Calculated properties

crystal; space group; theory; result
Zr4CoNiAs2; Pm, #6; r2SCAN; "Fermi-level DOS projected onto Zr 4d orbitals (per eV per Zr atom) 0.65; Fermi-level DOS projected onto Co 3d orbitals (per eV per Co atom) 0.50; Fermi-level DOS projected onto Ni 3d orbitals (per eV per Ni atom) 0.38; Fermi-level DOS projected onto As 4s orbitals (per eV per As atom) 0.008; Fermi-level DOS projected onto As 4p orbitals (per eV per As atom) 0.078"
Ni2IrSn; P4/mmm, #123; r2SCAN; "Fermi-level DOS projected onto Ni 3d orbitals (per eV per Ni atom) 0.57; Fermi-level DOS projected onto Ir 5d orbitals (per eV per Ir atom) 0.71; Fermi-level DOS projected onto Sn 5s orbitals (per eV per Sn atom) 0.13; Fermi-level DOS projected onto Sn 5p orbitals (per eV per Sn atom) 0.13"
VWSi4; C2/m, #12; r2SCAN; "Fermi-level DOS projected onto V 3d orbitals (per eV per V atom) 0.93; Fermi-level DOS projected onto W 5d orbitals (per eV per W atom) 0.57; Fermi-level DOS projected onto Si 3p orbitals (per eV per Si atom) 0.062"
Ti3Si4; Cmcm, #63; r2SCAN; "Fermi-level DOS projected onto Ti 3d orbitals (per eV per Ti atom) 0.91; Fermi-level DOS projected onto Si 3p orbitals (per eV per Si atom) 0.088"
Ag2CuIn; I-4m2, #119; r2SCAN; "Fermi-level DOS projected onto Ag 4d orbitals (per eV per Ag atom) 0.047; Fermi-level DOS projected onto Cu 3d orbitals (per eV per Cu atom) 0.080; Fermi-level DOS projected onto In 5s orbitals (per eV per In atom) 0.097; Fermi-level DOS projected onto In 5p orbitals (per eV per In atom) 0.48"
La4PtPS2; P2/m, #10; r²SCAN+rVV10; "Fermi-level DOS projected onto La 5d orbitals (per eV per La atom) 1.01; Fermi-level DOS projected onto La 4f orbitals (per eV per La atom) 0.084; Fermi-level DOS projected onto Pt 5d orbitals (per eV per Pt atom) 0.14; Fermi-level DOS projected onto P 3p orbitals (per eV per P atom) 0.084; Fermi-level DOS projected onto S 3p orbitals (per eV per S atom) 0.044"
CrPd6Te; P4/mmm, #123; r2SCAN; "Fermi-level DOS projected onto Cr 3d orbitals (per eV per Cr atom) 1.67; Fermi-level DOS projected onto Pd 4d orbitals (per eV per Pd atom) 0.81; Fermi-level DOS projected onto Te 5s orbitals (per eV per Te atom) 0.053; Fermi-level DOS projected onto Te 5p orbitals (per eV per Te atom) 0.71"
Pd2Ag4Au5; C2/m, #12; r2SCAN; "Fermi-level DOS projected onto Pd 4d orbitals (per eV per Pd atom) 0.40; Fermi-level DOS projected onto Ag 4d orbitals (per eV per Ag atom) 0.038; Fermi-level DOS projected onto Au 5d orbitals (per eV per Au atom) 0.085"
half-Heusler MnCoSb; F-43m; r2SCAN; "Fermi-level DOS projected onto Mn 3d orbitals (per eV per Mn atom) 0.41; Fermi-level DOS projected onto Co 3d orbitals (per eV per Co atom) 1.23; Fermi-level DOS projected onto Sb 5s orbitals (per eV per Sb atom) 0.026; Fermi-level DOS projected onto Sb 5p orbitals (per eV per Sb atom) 0.20"
SrZn2In; Pmma, #51; r2SCAN; "Fermi-level DOS projected onto Sr 4d orbitals (per eV per Sr atom) 0.54; Fermi-level DOS projected onto Zn 3d orbitals (per eV per Zn atom) 0.009; Fermi-level DOS projected onto In 5s orbitals (per eV per In atom) 0.051; Fermi-level DOS projected onto In 5p orbitals (per eV per In atom) 0.65"
NiCu5Al2; Pbam, #55; r2SCAN; "Fermi-level DOS projected onto Ni 3d orbitals (per eV per Ni atom) 0.65; Fermi-level DOS projected onto Cu 3d orbitals (per eV per Cu atom) 0.11; Fermi-level DOS projected onto Al 3p orbitals (per eV per Al atom) 0.52"
Y6SnS5; C2/m; r2SCAN; "Fermi-level DOS projected onto Y 4d orbitals (per eV per Y atom) 0.57; Fermi-level DOS projected onto Sn 5s orbitals (per eV per Sn atom) 0.003; Fermi-level DOS projected onto Sn 5p orbitals (per eV per Sn atom) 0.21; Fermi-level DOS projected onto S 3p orbitals (per eV per S atom) 0.062"
CoPdAl2; P4/mmm, #123; r2SCAN; "Fermi-level DOS projected onto Co 3d orbitals (per eV per Co atom) 0.34; Fermi-level DOS projected onto Pd 4d orbitals (per eV per Pd atom) 0.18; Fermi-level DOS projected onto Al 3p orbitals (per eV per Al atom) 0.19"
Ir6Sn5B2; P-62m, #189; r2SCAN; "Fermi-level DOS projected onto Ir 5d orbitals (per eV per Ir atom) 0.21; Fermi-level DOS projected onto Sn 5s orbitals (per eV per Sn atom) 0.043; Fermi-level DOS projected onto Sn 5p orbitals (per eV per Sn atom) 0.13; Fermi-level DOS projected onto B 2p orbitals (per eV per B atom) 0.074"
Ti12NiGa3; Pmmm; r2SCAN; "Fermi-level DOS projected onto Ti 3d orbitals (per eV per Ti atom) 0.81; Fermi-level DOS projected onto Ni 3d orbitals (per eV per Ni atom) 0.26; Fermi-level DOS projected onto Ga 4s orbitals (per eV per Ga atom) 0.018; Fermi-level DOS projected onto Ga 4p orbitals (per eV per Ga atom) 0.15"
Au3Sn4As; Cmmm, #65; r2SCAN; "Fermi-level DOS projected onto Au 5d orbitals (per eV per Au atom) 0.081; Fermi-level DOS projected onto Sn 5s orbitals (per eV per Sn atom) 0.089; Fermi-level DOS projected onto Sn 5p orbitals (per eV per Sn atom) 0.47; Fermi-level DOS projected onto As 4s orbitals (per eV per As atom) 0.034; Fermi-level DOS projected onto As 4p orbitals (per eV per As atom) 0.42"